crystal & space group & system & functional & remark & result \\
\hline
Al$_{2}$In$_{3}$P$_{3}$Sb$_{2}$ & Cm & substitutional germanium impurity at the phosphorus site (site 3 of 3), substitution level 1/9 & r2SCAN+D3(BJ)+SOC & doubtful: it includes the strain energy of another functional's geometry & substitutional energy 1.52 eV \\
ZnAg$_{2}$La$_{3}$ (101) surface & P4/mmm & 10.6-Å-thick slab & hybrid DFT (HSE06) & - & calculated energy band gap 0.00 eV \\
nickel tantalate (100) surface & P4$_{2}$/mnm & 9.5-Å-thick slab & hybrid DFT (HSE06) & - & EA 4.54 eV \\
Sc6Sn2O & Fm-3m & (111) surface, 10.2 Å film & DFT (r2SCAN) & - & near-Fermi-level density of states (DOS, window half-width ≈ 0.2 eV) 1.230 states/eV per atom \\
lanthanum cobalt oxyphosphide (100) surface & P4/nmm & 3.9-Å-thick slab & vdW-DF-C09 & - & electron work function 3.84 eV \\
Fe$_{9}$ZrHf$_{2}$ & R$\bar{3}$m & substitutional niobium impurity at the zirconium site, substitution level 1/4 & r2SCAN+rVV10 & - & near-Fermi-level density of states (DOS, window half-width ≈ 0.4 eV) 0.513 states/eV per atom; spin polarisation of the electronic states near the Fermi level -15.50 %; total magnetization of the cell 72.13 μ_B; maximum site-projected spin moment 2.600 μ_B \\
Sn$_{7}$Ru$_{2}$La$_{3}$ & P2/m & substitutional aluminum impurity at the tin site (site 2 of 4), substitution level 1/14 & BEEF-vdW & doubtful: it includes the strain energy of another functional's geometry & substitutional energy 0.27 eV \\
MoZrGe (010) surface & Pnma & 7.1-Å-thick slab & r2SCAN+SOC & - & electron work function 3.87 eV \\
YLu3Sc4In4O2 & Amm2 & - & DFT (PBEsol) & doubtful: it relaxed to a cell whose proportions differ from the given one's by over 8% & volume per atom 21.1 Å³ per atom \\
Sr2Zn4AlSn3 & C222 & In substituting for Zn (site 2 of 3), 1 in 12 & DFT (PBEsol) & - & substitutional energy 0.32 eV \\
Al$_{2}$CuNiPt$_{2}$Ti$_{2}$ & P$\bar{4}$m2 & substitutional gallium impurity at the nickel site, substitution level 1/4 & DFT (r2SCAN) & - & substitutional energy 0.61 eV \\
KMnF3 & - & (100) film, about 9 Å thick, with Br for the outermost F & hybrid DFT (HSE06) & - & calculated energy band gap 4.13 eV \\
KCsS & P4/nmm & - & r2SCAN+D3(BJ) & - & hole effective mass (harmonic mean over directions) 1.758 m_e \\
CuLa$_{3}$ (100) surface & Pnma & 10.5-Å-thick slab & DFT (r2SCAN) & - & near-Fermi-level density of states (DOS, window half-width ≈ 0.2 eV) 1.256 states/eV per atom \\
Y$_{6}$Mg$_{2}$C (001) surface & C2/m & 17.1-Å-thick slab & DFT (PBEsol) & - & electron work function 3.65 eV \\
ZnHg$_{2}$STe$_{2}$ & I$\bar{4}$m2 & - & PET-OMAD-S+D3(BJ) (machine-learned potential) & - & min. optical phonon freq. at Γ (imag. as negative) 23.59 cm-1 \\
GaFe & R$\bar{3}$m & substitutional bismuth impurity at the iron site (site 1 of 3), substitution level 1/13 & DFT (r2SCAN) & - & near-Fermi-level density of states (DOS, window half-width ≈ 0.4 eV) 0.496 states/eV per atom; spin polarisation of the electronic states near the Fermi level -36.83 %; total magnetization of the cell 28.53 μ_B; maximum site-projected spin moment 2.631 μ_B \\
In$_{2}$Te (001) surface & C2/m & 6.2-Å-thick slab & optPBE-vdW & doubtful & near-Fermi-level density of states (DOS, window half-width ≈ 0.2 eV) 0.368 states/eV per atom \\
wurtzite zinc selenide & P6$_{3}$mc & substitutional palladium impurity at the zinc site, substitution level 1/18 & DFT (PBEsol) & doubtful: the moment doesn't fit the electron count, so bands are partly filled on this k-mesh & total magnetization of the cell 1.852 μ_B; maximum site-projected spin moment 0.667 μ_B \\
CrFrSe$_{2}$ & R3m & - & DFT (PBEsol) & - & maximum site-projected spin moment 3.015 μ_B \\
MoWTa$_{2}$O$_{11}$ & R3m & 2D sheet, 1-layer & HISS & doubtful & hole effective mass (harmonic mean over directions) 1.399 m_e \\
Y6PAs5 & C2/m & neutral As vacancy (site 1 of 3), 36-atom cell, from the pure elements & DFT (LDA) & doubtful: it includes the strain energy of another functional's geometry & formation energy E$_{f}$ 3.61 eV \\
Ti$_{2}$Hf$_{2}$GeSi$_{7}$ & C2 & substitutional aluminum impurity at the germanium site, substitution level 1/4 & rev-vdW-DF2 & doubtful: it includes the strain energy of another functional's geometry & substitutional energy 0.07 eV \\
AlGa$_{2}$PAs$_{2}$ & Imm2 & - & PET-OMat-S (machine-learned potential) & - & volume per atom 22.7 Å³ per atom \\
V$_{2}$FeAg$_{2}$KO$_{8}$ & P$\bar{3}$ & neutral potassium-on-silver antisite defect, simulation box of 42 atoms & r2SCAN+rVV10 & not the ground state & total magnetization of the cell 15 μ_B; maximum site-projected spin moment 4.028 μ_B \\
SbGaO$_{2}$Se & P4mm & - & DFT (PBEsol) & - & bulk elastic modulus 104 GPa \\
In4PAs3 & Pmn21 & (100) surface, 10.7 Å film & PET-MAD-S 1.6+D3(BJ) (machine-learned potential) & - & specific surface energy 0.74 J/m² \\
tetragonal iron disilicide & - & substitutional rhenium impurity at the iron site, substitution level 1/8 & DFT (PBEsol) & - & a 2.714 Å; c-axis lattice parameter 5.122 Å; mean distance between the dopant and its 8 nearest neighbours 2.442 Å; volume change per atom 3.179 % \\
La3Cu2Zn7 & C2/m & - & DFT (PBEsol) & doubtful: it relaxed to a cell whose proportions differ from the given one's by over 8% & second-order elastic constant C$_{33}$ 116.2 GPa; second-order elastic constant C$_{44}$ 28.59 GPa; ν$_{VRH}$ 0.347; aggregate compressional wave velocity V$_{P}$ 3.853 km/s; polycrystalline transverse sound velocity 1.867 km/s; Debye temperature Θ$_{D}$ from the average sound velocity 237.4 K \\
TlSr$_{2}$NaCl$_{6}$ & R3 & - & hybrid DFT (HSE06) & - & a 7.507 Å; c-axis lattice parameter 19.80 Å \\
Pd$_{2}$Ge$_{3}$ (001) surface & Pnma & 6.3-Å-thick slab & PET-OMat-S (machine-learned potential) & - & specific surface energy 0.77 J/m² \\
TiBa$_{2}$OF$_{6}$ & Cc & substitutional chlorine impurity at the fluorine site (site 2 of 6), substitution level 1/24 & DFT (PBEsol) & - & a 11.40 Å; lattice constant b 9.426 Å; c-axis lattice parameter 7.205 Å; mean nearest-neighbor distance d$_{NN}$ of the dopant site 2.363 Å; volume change per atom 2.477 % \\